First-principles data

r2SCANh predicts that a neutral missing silicon atom (V_Si) in Si2AsH4 (space group R-3) (Si-rich chemical potentials) has a formation energy of 0.19 eV.
r2SCAN gives a dilute P solute in NiGe2 (space group Cmcm) an E_sol(P) of -0.68 eV, an E_sol(P) at the solubility limit of -0.16 eV, a P-induced volume change per dopant atom of -4.5 Å3 and a heat of solution at saturation minus that from the element of 0.52 eV.
r2SCAN+rVV10 predicts that the (103) surface plane of Sr2SF2 (space group I4/mmm) has an electron affinity E_ea calculated with a semilocal XC functional of 0.21 eV and an ionisation potential from a semi-local functional of 4.25 eV.
r2SCAN gives TiZrGeSi3 (space group Pmma) a volumetric mass density of 5.17 g/cm³, a formation energy ΔE_cp relative to the most competing phases of 35 meV atom⁻¹, an E_coh per atom of 5.27 eV atom⁻¹ and an electronic DOS g(E_F) of 0.25 per eV per atom.
HSE06 with spin-orbit coupling predicts that MgBi2Ac4O4 (space group I4/mmm) has a computed bandgap energy of 0.11 eV.
HSE06 predicts that In8Ge6O28BP (space group P1) has a computed bandgap energy of 3.42 eV.
r2SCAN predicts that SnCa4Se2S3 (space group R-3m) has a r2SCAN electronic dielectric constant of 6.12.
OFR2 gives Al6IrNi6Si2 (space group R-3m) a magnetic moment of 0.00 Bohr magnetons per atom.
r2SCAN gives the (001) surface plane of CuNi5Nb2 (space group Pmm2) (spin-unpolarized) an E_surf of 2.25 J m⁻².
r2SCAN+rVV10 gives Mg5O4Te (space group P-421m) (remark: no self-trapped carrier was found) a stabilisation energy of the self-trapped hole relative to the delocalised hole of 0.00 eV.
r2SCAN predicts that La6AsS5 (space group C2/m) has a surface energy γ of the lowest-energy face in its most stable termination of 0.66 J m⁻² and a WF of the most easily formed facet in its most stable termination of 2.15 eV.
r2SCAN+rVV10 gives the (10-11) surface plane of SnAgLa3S7 (space group P63) (remark: may be polar) an E_surf of 0.84 J m⁻².
r2SCAN+U+rVV10 gives Cr4O5F2 (space group P1) a formation enthalpy of -2.51 eV atom⁻¹.
HSE06 predicts that TiScYO5 (space group Pnma) has a computed smallest direct band-gap energy E_g,dir of 5.26 eV, a volumetric mass density of 4.37 g/cm³ and a formation energy ΔE_cp relative to the most competing phases of 49 meV atom⁻¹.
HSE06 with spin-orbit coupling where it matters, at 300 K gives HfThN2Te (space group I-4m2) a m*_DOS,h (HSE06) of 2.91 m0.
r2SCAN gives a neutral O vacancy in RuTaO5 (space group P21/c) a change in net spin moment caused by a single vacancy of 0.56 μB.
r2SCAN+rVV10 predicts that the (10-2) surface of HfNb3Se2 (space group P21/m) (remark: perhaps lowered by a distortion) has an E_surf of 0.51 J m⁻².
r2SCAN gives PdFe3 (space group P4/mmm) a magnetic moment of 2.28 Bohr magnetons per atom.
r2SCAN+rVV10 gives the (100) surface plane of ZrCs2O3 (space group Cmcm) an E_surf of 0.28 J m⁻².
HSE06 predicts that KBa14GdSc16O40 (space group Pm) has a computed bandgap energy of 4.12 eV.
HSE06 predicts that WLiCsO4 (space group Cc) has a computed smallest direct band-gap energy E_g,dir of 6.27 eV and a computed E_g^SOC of 6.27 eV.
r2SCAN+rVV10 predicts that Al6ZnAu2Ti3 (space group P4/mmm) has a formation enthalpy of -0.49 eV atom⁻¹.
revTPSS predicts that HfGeS (space group P4/nmm) has a computed bandgap energy of 0.00 eV.
GW (G₀W₀@r2SCAN) gives AlSi4C4N (space group Pmn21) a computed bandgap energy of 2.68 eV.
r2SCAN+rVV10 gives Zn4Se3Cl2 (space group P21) a shear modulus G of 18 GPa and a Young modulus of 47 GPa.
r2SCAN predicts that a neutral missing selenium atom (V_Se) in Al2Ca4Sb2Se3 (space group R-3m) has a change in net spin moment caused by a single vacancy of 0.00 μB.
r2SCAN gives the (301) surface plane of ZnB2O4 (space group I-4) an E_surf of 1.30 J m⁻².
r2SCAN gives Sm5NiBi2 (space group Pbam) a formation enthalpy of -0.72 eV atom⁻¹.
r2SCAN gives Ta2TiC3 (space group Immm) a volumetric mass density of 11.42 g/cm³, a formation energy ΔE_cp relative to the most competing phases of -3 meV atom⁻¹, an E_coh per atom of 8.09 eV atom⁻¹ and an electronic DOS g(E_F) of 0.29 per eV per atom.
r2SCAN gives the (20-25) surface plane of CoFe3Sc2 (space group R-3m) an E_surf of 2.28 J m⁻².
r2SCAN predicts that TiVInC (space group P63mc) has a shear modulus G of 102 GPa and a Young modulus of 247 GPa.
r2SCAN+rVV10 gives Pu2Ba2CsO6F (space group Cmcm) a compression modulus of 94 GPa.